Computed values

ZrNbAlC (P-6m2); r²SCAN; phonon-induced electrical resistivity parallel to the basal plane at room temperature: 34.09 μΩ-cm; phonon-induced electrical resistivity in the c direction at room temperature: 60.00 μΩ-cm; electron-phonon coupling strength λ: 0.384; mean free path of electrons at room temperature: 6.127 nm
NaCdSb (P6_3/mmc, #194); rSCAN; formation energy per atom: -0.37 eV/atom
VCoGe (F-43m, #216); LDA (remark: without LO-TO splitting); top zone-centre optical mode: 308 1/cm
Cd3HgBe2Te6 (P3m1, #156); HSE06; lowest optical-branch frequency at the BZ center (negative for an imaginary mode): 18.93 1/cm
TaCu3Zn2 (P4/mmm); HSE06; cell volume per atom: 13.7 Å3/atom
Au2Cu2InSn (I4mm); vdW-DF2; DOS within ~0.2 eV of E_F: 0.394 states/eV per atom
CuAuCdGeS3Te (P1, #1), at 4 GPa; HSEsol; calculated VBM–CBM gap: 1.06 eV
A15 Nb3Rh, +1% uniaxial strain along [110]; PET-OMat-S (machine-learned potential); strain energy: 1.172 meV atom⁻¹; uniaxial normal stress (compression negative): 2.157 GPa
CdZn4Se2Te3 (R3m); HISS+SOC; calculated VBM–CBM gap: 1.15 eV
BaReF6 (R-3, #148); HSE06; cell volume per atom: 23.3 Å3/atom
NiYScSiO6 (R3, #146); PBEsol; Poisson's ratio (Hill): 0.315; polycrystalline longitudinal elastic wave velocity v_l: 7.369 km/s; polycrystalline shear wave velocity: 3.832 km/s; Debye temperature (elastic): 593.9 K
Sc4Sb3Se (Pm-3m, #221); HSE06; DOS within ~0.2 eV of E_F: 0.243 states/eV per atom
Zr2STe2Se (Cm, #8); r2SCAN+D3(BJ); DOS within ~0.4 eV of E_F: 0.131 states/eV per atom; mixing energy relative to Zr2SSe3 and Zr2STe3 in the Cm structure: -2.966 meV atom⁻¹
SeOF2 (Pca2_1, #29), at 4 GPa; r2SCAN0; calculated E_g^dir: 6.085 eV
Si2Ge3 (R-3m, #166); PBEsol; lowest optical-branch frequency at the BZ center (negative for an imaginary mode): 50.74 1/cm; average κ_L at room temperature: 34.70 W/m-K; phonon thermal conductivity perpendicular to the c-axis at room temperature: 41.03 W/m-K; κ_ph ∥ c at room temperature: 22.06 W/m-K; average lattice thermal conductivity of the isotopically pure crystal at room temperature: 38.29 W/m-K
Ca3SnTe4 (Pm-3m); LDA; bulk elastic modulus: 45 GPa
TaCuAl (P-62m, #189); PBEsol; formation energy per atom: -0.10 eV/atom
Mo2IrNi (Pmm2, #25); PBEsol; bulk elastic modulus: 301 GPa
Hf3Ru2Au (P4/mmm, #123); MACE-MPA-0 (machine-learned potential) (remark: without LO-TO splitting); top zone-centre optical mode: 169 1/cm
Cd5ZnS5Se (P3m1, #156); PET-MAD-S 1.6 (machine-learned potential); formation energy per atom: -0.84 eV/atom
BeCdSn2As4 (I-42m, #121); r²SCAN; hole effective mass (harmonic mean over directions): 0.081 m0
Cd2Zn2S3Se (Pmm2, #25); Stillinger-Weber (force field); lowest optical-branch frequency at the BZ center (negative for an imaginary mode): 69.90 1/cm
PtCu3Al4 (P4/mmm, #123); r2SCAN+rVV10; DOS within ~0.2 eV of E_F: 0.236 states/eV per atom
Mn3FeAu2C2 (Pm, #6); PBEsol; DOS within ~0.4 eV of E_F: 0.659 states/eV per atom; spin polarization P close to the Fermi level: -20.05 %; Hill-averaged shear modulus G_H: 78.26 GPa; polycrystalline Young's modulus (Hill): 206.0 GPa; maximum phonon frequency at Γ (simulation cell): 679.5 1/cm; maximum spin magnetic moment on a single atom: 2.297 μB
half-Heusler HfIrSb; r²SCAN; ρ: 13.12 g/cm3; mean NN distance: 2.725 Å; cell length a: 6.293 Å; ⟨d⟩ from the Sb site to its 4 NNs: 2.725 Å
Ga6P2As3Sb (P-4m2, #115); HSE06; formation energy per atom: -0.42 eV/atom
Mo2Ag2Cu (I4mm), at 8 GPa; v2-sregTM; DOS within ~0.2 eV of E_F: 0.654 states/eV per atom
CrFeCoSi (F-43m, #216); PBEsol (remark: without LO-TO splitting); top zone-centre optical mode: 349 1/cm
Li3ClIBr (Cc, #9); r2SCAN+SOC; formation energy per atom: -1.78 eV/atom
CsCl-type FeAl; rSCAN; net magnetization: 0.40 μ_B/atom
Cu2InGa (P4/mmm), on the lattice of Ir2InGa; PBEsol; ρ_0λ within the basal plane: 8.161 10⁻¹⁶ Ω m²; product of resistivity and electron mean free path along the c direction: 6.475 10⁻¹⁶ Ω m²
LuAg2In (Fm-3m), on the lattice of ScAg2In; r2SCAN-L; DOS within ~0.2 eV of E_F: 0.327 states/eV per atom; mean Fermi velocity ⟨v_F⟩: 7.675 10⁵ m/s